DFT results

compound; space group; case; theory; result
WMoTe4; Pmn21; -; PBE+D3(BJ); V/N 24.5 Å³ per atom
TiMo2TaS8; Pmm2, No. 25; neutral S_Mo center (site 1 of 2), calculated in a cell of 24 atoms; DFT (LDA); DOS within ~0.4 eV of EF 0.466 states/eV per atom
Si7C; P-43m; -; GFN1-xTB (tight binding); DOS within ~0.4 eV of EF 0.213 states/eV per atom
KAgGeF6; F-43m; Al substituting for Ge, 1 in 4; DFT-PBE; "lattice parameter a 8.457 Å; mean distance between the dopant and its 6 nearest neighbours 1.864 Å; relative variation of the volume per atom -4.312 %"